DFT results

Compound  Symmetry  Method  Result
IrRhBiO6  P42nm  HSE  sizes of the largest moments within atomic spheres (Ir) 0.48 μB; sizes of the largest moments within atomic spheres (O) 0.11 μB
IrPtNaO6  P-31c  HSE  sizes of the largest moments within atomic spheres (Ir) 0.67 μB; sizes of the largest moments within atomic spheres (O) 0.24 μB
FeMn7Ca4Sr4O24  Cm  HSE  sizes of the largest moments within atomic spheres (Fe) 3.45 μB; sizes of the largest moments within atomic spheres (Mn) 2.66 μB
Ti5LaSr4O15  C2/m  HSE  sizes of the largest moments within atomic spheres (Ti) 0.13 μB
CeSr2Cs3Se6  C2/m  HSE  sizes of the largest moments within atomic spheres (Se) 0.13 μB
weberite InCuNa2F7  -  HSE  sizes of the largest moments within atomic spheres (Cu) 0.83 μB
WAlCa2O6  P21/c  HSE  sizes of the largest moments within atomic spheres (W) 0.42 μB
Mo2TaO6  P42nm  HSE  sizes of the largest moments within atomic spheres (Mo) 1.64 μB
Ga2AgBr8  C2/m  HSE  sizes of the largest moments within atomic spheres (Ag) 0.31 μB; sizes of the largest moments within atomic spheres (Br) 0.12 μB
ZrFe2I8  C2/m  HSE  sizes of the largest moments within atomic spheres (Fe) 3.56 μB
InCoAgF6  P-31c  HSE  sizes of the largest moments within atomic spheres (Co) 2.66 μB
Mn4La3BaO10  Cc  HSE  sizes of the largest moments within atomic spheres (Mn) 4.05 μB